First-principles data

Within GGA-PBEsol, HfTi6In (P-6m2, #187) is found to have a volume of 17.8 Å³ per atom.

BeGa2Te4 (I-4) was studied in PET-OMat-S+D3(BJ) (machine-learned potential), where its elastic constant C44 equals 34.11 GPa, its highest zone-centre vibration of the computed cell equals 472.0 cm⁻¹, its Poisson's ratio (Hill average) equals 0.225, its longitudinal speed of sound in a polycrystal equals 3.635 km/s, its transverse speed of sound in a polycrystal equals 2.165 km/s and its elastic Debye temperature equals 235.4 K.

sodium iron trifluoride (Cmcm, #63) was studied in PBEsol+DMFT, where its largest lasting moment of a d shell in the paramagnet equals 3.916 μB and its largest instantaneous moment of a d shell equals 3.927 μB.

CoNiFe2 (Imm2, #44) was studied in r²SCAN, where its calculated band gap equals 0.00 eV.